Calculated properties

[optB86b-vdW] Ge₃Si₇ (space group Imm2, no. 44), (001) in-plane biaxial strain of +1.6% (remark: doubtful: it includes the strain energy of another functional's geometry): strain energy = 0.330 meV/atom
[GFN1-xTB (tight binding)] Al₅As₄Sb (space group I-4m2, no. 119), (001) in-plane biaxial strain of -0.5%: strain energy = 0.256 meV/atom, average in-plane stress (tensile positive) = -0.379 GPa
[DFT-LDA] TiZrHf₂N₄Br₄, two-dimensional crystal, under an in-plane biaxial strain of +0.75%: strain energy = 1.267 meV/atom, mean normal membrane stress (tension positive) = 1.381 N/m
[PET-OMat-S (machine-learned potential)] gadolinium mononitride (space group Fm-3m, no. 225), (110) in-plane biaxial strain of -1%: strain energy = 3.114 meV/atom, average in-plane stress (tensile positive) = -3.237 GPa
[PBE+D3(BJ)] In3GaTe2Se2 (space group P3m1), -0.8% uniaxial strain along [11-20]: strain energy = 0.303 meV/atom, tension-positive uniaxial stress = -0.394 GPa
[vdW-DF-C09] PbZrBa₂O₆ (space group P4/mmm, no. 123), (110) in-plane biaxial strain of -1%: strain energy = 3.042 meV/atom, average in-plane stress (tensile positive) = -3.236 GPa
[PET-OMat-S (machine-learned potential)] Zn₂Na₂CSe (space group P4mm, no. 99), +1.2% [001] uniaxial strain: strain energy = 0.257 meV/atom, tension-positive uniaxial stress = 0.321 GPa
[PET-OMat-S (machine-learned potential)] CdK₂Se₂O₆ (space group R-3m, no. 166), +1% (0001) biaxial strain, out-of-plane dimension fixed: strain energy = 1.338 meV/atom, average in-plane stress (tensile positive) = 1.229 GPa
[PET-OMat-S (machine-learned potential)] HfZrO4 (space group P-4m2), +3% biaxial strain in the (001) plane, other dimensions held: strain energy = 34.29 meV/atom, average in-plane stress (tensile positive) = 14.95 GPa
[GFN1-xTB (tight binding)] 2H-SiGe, (11-20) in-plane biaxial strain of +1.2%: strain energy = 3.076 meV/atom, average in-plane stress (tensile positive) = 1.748 GPa
[SevenNet-0 (machine-learned potential)] Cr₂ZnSe₄ (space group Fd-3m, no. 227), ε = -2.4% along [111], all other strain components zero: strain energy = 3.944 meV/atom, tension-positive uniaxial stress = -2.485 GPa
[PET-OMat-S (machine-learned potential)] Ga₆As₃PSb₂ (space group P1, no. 1), (001) in-plane biaxial strain of +3%: strain energy = 17.02 meV/atom, average in-plane stress (tensile positive) = 3.423 GPa
[PET-MAD-S 1.6 (machine-learned potential)] Ti4CN3 (space group C2/m), +1.6% uniaxial strain along [100], other dimensions held: strain energy = 3.376 meV/atom, tension-positive uniaxial stress = 6.928 GPa
[DFT (PBE)] wurtzite carborundum, +1% [0001] uniaxial strain: strain energy = 1.681 meV/atom, tension-positive uniaxial stress = 5.160 GPa
[PET-OMat-S (machine-learned potential)] GeSi₂N₄ (space group P2₁/m, no. 11), strained +1.5% in shear between [010] and [100]: strain energy = 0.661 meV/atom, shear stress τ = 1.213 GPa
[DFT (PBEsol)] beta′-AgZn (space group Pm-3m), +0.75% uniaxial strain along [110] (remark: doubtful: the k-mesh, or the interpolation on it, may be too coarse): strain energy = -0.963 meV/atom, tension-positive uniaxial stress = -1.015 GPa
[rigid-ion Morse (force field)] SnZnCu₂O₄ (space group P-3m1, no. 164), (0001) in-plane biaxial strain of -1%: strain energy = 1.907 meV/atom, average in-plane stress (tensile positive) = -2.364 GPa
[DFT (PBEsol)] ZrP2 (space group Pnma), -0.5% uniaxial strain along [010]: strain energy = 0.259 meV/atom, tension-positive uniaxial stress = -0.974 GPa
[PET-OMat-S (machine-learned potential)] Sc₂YN₃ (space group I4/mmm, no. 139), (001) in-plane biaxial strain of +0.8%: strain energy = 1.849 meV/atom, average in-plane stress (tensile positive) = 2.873 GPa
[GFN1-xTB (tight binding)] GeSi3 (space group Fmm2), +2% biaxial strain in the (100) plane, other dimensions held: strain energy = 9.179 meV/atom, average in-plane stress (tensile positive) = 2.932 GPa
[DFT (PBE)] Co2SSb2O (space group Pm), +0.75% biaxial strain in the (010) plane: strain energy = 1.091 meV/atom, average in-plane stress (tensile positive) = 1.500 GPa
[MACE-MPA-0 (machine-learned potential)] PtVTe₄ (space group P2/m, no. 10), (001) in-plane biaxial strain of +2.4%: strain energy = 4.595 meV/atom, average in-plane stress (tensile positive) = 1.050 GPa
[optB88-vdW] ZnMgO₂ (space group R-3m, no. 166), ε = +4.5% along [0001], all other strain components zero: strain energy = 19.30 meV/atom, tension-positive uniaxial stress = 13.65 GPa
[PET-OMAD-S (machine-learned potential)] palladium monoselenide (space group P4₂/m, no. 84), (001) in-plane biaxial strain of -3%: strain energy = 15.39 meV/atom, average in-plane stress (tensile positive) = -4.229 GPa